Simulation summary

According to HISS, tetragonal Nb₂MnFeIr₂Al₂ [No. 115] ((001) in-plane biaxial strain of +0.75%) (remark: doubtful: the cells may be in different spin or electronic states, so their differences needn't come from the stated change) has a density of states within about 0.2 eV of the Fermi energy of 0.114 states/eV per atom, a spin polarisation near the Fermi level of 97.15 % and a max. atomic spin moment ms of 1.876 μB.